Computed values

compound; symmetry; system; theory; result
BeBr4Cu2; I-42m; -; r2SCAN; hole effective mass mh* harmonically averaged over directions 1.355 m_e
Pt6Ni5Zn; Immm; (001) surface, 11.4 Å film; PBEsol; specific surface energy 2.43 J m⁻²